When the surface reaction MoO(NH$_2$)Cl(ads) + H(ads) → MoO(NH$_2$)(ads) + HCl(ads) on Mo/N-terminated β-Mo$_2$N(001) is calculated with RPBE//rev-vdW-DF2 (remark: this method puts whole depositions too far uphill), the energy of reaction with all species adsorbed separately is 1.60 eV. When the point defect Ti$_{\mathrm{i}}$ in alpha-GaN (charge +1, spin 3/2, about C3v symmetry, nucleus: Ti with 6 N at 2.18 to 2.38 Å and 6 Ga at 2.34 to 2.56 Å, part of the defect and with the most spin) is calculated with PBEsol on HSE06 geometries (remark: transition-metal guests' couplings missed their lab check; the ground state is unsure; the orbital term is left out, and may be large), the axial component of the ⁴⁷Ti hyperfine tensor, (A∥ − a$_{iso}$)/2 is 0.28 MHz. We ran ωB97X-D3(BJ) on gaseous CH3B(CH3)SiH2CH3 and found that its dipole moment is 1.14 D. We ran hybrid DFT (HSE06) on the point defect Ti$_{\mathrm{i}}$ in monoclinic HfO$_2$ (charge +3, spin 1/2, about C1 symmetry, nucleus: Hf with 7 O at 1.99 to 2.34 Å and 1 Ti at 2.57 Å, 2.57 Å from the atom with the most spin) (remark: hardly checked against measurements for such a metal; the isotropic part lacks core polarization) and found that its ¹⁷⁷Hf principal hyperfine coupling constant (smallest in magnitude) is -1.20 MHz, its hafnium-177 hyperfine interaction tensor eigenvalue with the middle absolute value is -2.93 MHz and its ¹⁷⁷Hf principal hyperfine coupling constant (largest in magnitude) is 12.7 MHz. When the transition state of the gas-phase oxygen transfer Pt(CH3)2(cod) + N2O → PtO(CH3)2(cod) + N2 (singlet path; cod: 1,5-cyclooctadiene) is calculated with ωB97X-D3(BJ), the length of the breaking N–O bond is 1.68 angstrom, the N-O Mayer bond order (breaking bond) is 0.47, the d(Pt–O) of the forming bond is 2.22 angstrom and the Mayer bond order of the developing platinum–oxygen bond is 0.56. When Hf(NEtMe)4 adsorbed on a free monolayer of MoS2 (coverage 0.72 per nm², intact) is calculated with r2SCAN+rVV10, the surface distortion energy is 0.00 eV, the adsorbate contribution to the deformation energy is 0.06 eV, the E$_{int}$ between the deformed adsorbate and surface is -0.91 eV and the nonlocal dispersion component of E$_{ads}$ is -0.73 eV. We ran ωB97M-V//r2SCAN+rVV10 on the reaction H* + H* → H2(g) (recombinative desorption) at an atom of a step's edge and a top atom bonded to it (C-H and Si-H) on H-covered 4H-SiC(0001) with bilayer steps (2.62 nm² cell) (remark: not checked against measurements) and found that its reaction energy to the separated products is 3.13 eV, its ΔE$_{rxn}$ (adsorbed products, before desorption) is 2.97 eV and its desorption energy of the gaseous product is 0.16 eV. When CH$_3$Cl* -> CH$_3$* + Cl* on PtSi(011) with Si termination, in the b < a < c setting is calculated with harmonic transition-state theory on RPBE//rev-vdW-DF2, the log10 of the reverse rate constant in s⁻¹ at 300 °C, per site at unit coverages is -15.2 and the log10 of the reactive sticking probability at 300 °C is -9.0. When Ta(CO)$_4$(ads) on TaSi$_2$(10-12) with Si termination is calculated with rev-vdW-DF2 (remark: this method missed its lab check; the surface itself rearranges), the reaction energy to form it from solid tantalum and gaseous CH$_4$, H$_2$O and H$_2$ is 5.98 eV. We ran DFT (r2SCAN) on the point defect N$_{\mathrm{O}}$ in anatase (O$_2$Ti) and found that its number of unpaired spins in charge state +5 is 0.0, its number of unpaired spins in charge state +4 is 1, its number of unpaired spins in charge state -1 is 0.0 and its N local moment for q = +4 (PAW sphere) is 0.43 μ_B. We ran r2SCAN+rVV10 on zinc blende AlN with B on 16.7% of the cation sites and Y on 16.7% of the cation sites (stress-free, one quasi-random Al32B8Y8N48 cell) and found that its Bader charge of Al (average) is 2.48 e, its Bader charge of Y (average) is 1.98 e, its Bader charge of B (average) is 2.21 e and its Bader charge of N (average) is -2.35 e. When C on N's site in Al7BN8 (Cm) (an ordered alloy, on the 2a site with 1 B + 3 Al neighbours at a mean 1.83 Å) is calculated with hybrid DFT (HSE06) (remark: a charge may not be stable; the host's gap may be too narrow; not checked against measurements), the ε(+/0) − E$_v$ is 1.42 eV, the E$_c$ − ε(+/0) is 3.63 eV, the ε(0/-) − E$_v$ is 1.61 eV and the E$_c$ − ε(0/-) is 3.44 eV. When randomly placed Si vacancies in Pd$_2$Si (P-62m) (5.8 per 100 lattice sites, or 17% of the Si sites) is calculated with r2SCAN on PBEsol geometries (remark: many defects may have changed form on relaxing; a cell changed shape, which a film might not allow), the approx. Si share of PDOS(E$_F$) is 11 % and the approx. Pd share of PDOS(E$_F$) is 89 %. We ran PBEsol on rescaled r2SCAN geometries on a free-standing 1.1 nm thick (100) film of CoSi (P2$_1$3) (20 atomic layers, both faces Co/Si-terminated and cut 1.32 Å above the next Co/Si layer) (remark: functionals differ widely on its moments) and found that its max. site magnetic moment is 0.23 μ_B, its min. on-site moment μ$_{min}$ (negative if antiparallel to μ$_{max}$) is -0.06 μ_B and its net total of the atom-resolved magnetic moments (20-atom cell) is 0.17 μ_B. When the Cu(O$_2$CH)⁻ (rearranged structure) + O$_2$CH product channel of electron attachment to Cu(O$_2$CH)$_2$ in the gas phase is calculated with r2SCAN-D4//ωB97X-D3(BJ) (remark: not checked against measurements), the thermodynamic energy threshold E$_{thr}$ at 0 K is 2.32 eV. We ran hybrid DFT (HSE06) on Bi$_2$Pb$_2$Te$_5$ (P-3m1) (r2SCAN structure) (remark: without dispersion, so weakly bound layers or chains may lie too far apart; its Fermi surface is small, so slight doping could change this greatly; it has a gap, or nearly one, in some functional, so may be no metal; this method found a gap on its coarse mesh, which may be false) and found that its Sharvin conductance per unit area through the (0001) plane is 0.00987 ×10¹⁵ S/m², its Sharvin conductance per unit area through the (10-10) plane is 0.0180 ×10¹⁵ S/m², its Sharvin conductance per unit area through the (11-20) plane is 0.0181 ×10¹⁵ S/m² and its Sharvin conductance per unit area through the (10-11) plane is 0.0176 ×10¹⁵ S/m². We ran CCSD(T)//ωB97X-D3(BJ) on the gas-phase electron-impact dissociative ionization e + FCN → CN⁺ + F + 2e (parent molecule: cyanogen fluoride) and found that its thermodynamic energy threshold E$_{thr}$ at 0 K is 19.19 eV. When the reaction Ru(chd)(CO)3* → Ru(CO)3* + chd* on Ru(0001) precovered with 7.5 NH per nm² (1.59 nm² cell, chd: 1,3-cyclohexadiene) is calculated with RPBE//rev-vdW-DF2 (remark: only an estimate, as no saddle converged; the reactant is unbound in this method, so this means little), the forward barrier E$_a$,fwd, referenced to the adsorbed reactant is 1.02 eV. We ran rev-vdW-DF2 on B at a subsurface interstitial site of Rh(111) (1.8 B atoms/nm², most stable site 2.15 to 4.3 Å deep) and found that its largest host-lattice atomic displacement u$_{max}$ is 0.17 angstrom and its host deformation energy is 0.80 eV. We ran PBEsol ΔSCF on r2SCAN+rVV10 geometries on a surface Ta atom (bonded to 5 N, and to Si of the adsorbate; 0.5 Å below the adsorbate-free surface's top heavy atom; one of 2 alike) beside reacted Si2H6 (split into 2 × SiH3 (on Ta)) on distorted cubic TaN(100) without adsorbates (coverage 0.65 per nm²) (remark: its lab check passed, but had no case like this; the thin slab distorts; the surface is metastable, as it has a lower form; the slab is probably too thin, so it may be 0.4 eV off; other products may be lower) and found that its binding energy offset of the tantalum 4f7/2 photoemission peak from the substrate's own peak is -0.47 eV. We ran scalar-relativistic r2SCAN on a single gas-phase pair of neutral Cl and Se atoms (lowest electronic state found, spin-unrestricted) and found that its net number of unpaired electrons at 1.8 Å is 1 and its net number of unpaired electrons at 2 Å is 1. When an O atom (bonded to 2 In and 2 Ga at 1.85 to 2.43 Å) in amorphous In-Ga-Zn oxide (In:Ga:Zn = 2:1:1) (defect-free, quenched sample 7) is calculated with r2SCAN with semicore states (remark: such values missed their lab check; a learned potential made the glass), the ¹⁷O C_Q is -3.31 MHz. When SiF$_3$CH$_3$(a) → CH$_3$(a) + SiF$_3$(a) on the tungsten (110) surface is calculated with r2SCAN+rVV10//rev-vdW-DF2 (remark: the same calculation in rev-vdW-DF2 missed its lab check; DFT didn't follow the whole path), the forward barrier E$_a$,fwd, referenced to the adsorbed reactant is 0.37 eV and the transition-state energy relative to the gas-phase reactant is -0.07 eV. We ran ωB97M-V//ωB97X-D3(BJ) on gaseous Mo(EtCp)(NO) (name: (ethylcyclopentadienyl)(nitrosyl)molybdenum) (remark: a ground state's spin is unsure) and found that its lowest-energy spin multiplicity is 3.